## cassiterite (tin dioxide), ($\mathrm{Ga_{Sn}}$ + $\mathrm{In_{Sn}}$) complex, charge -1, spin 1/2, about Cs symmetry, nucleus: Sn with 6 O at 2.06 to 2.08 Å, 4.79 Å from the atom with the most spin, mean of 2 alike
HSE06 results
remark: the isotropic part lacks core polarization
smallest-magnitude principal value of the ¹¹⁹Sn hyperfine tensor: 9.17 MHz
intermediate-magnitude principal value of the ¹¹⁹Sn hyperfine tensor: 11.5 MHz
tin-119 hyperfine tensor eigenvalue with the largest absolute value: 11.5 MHz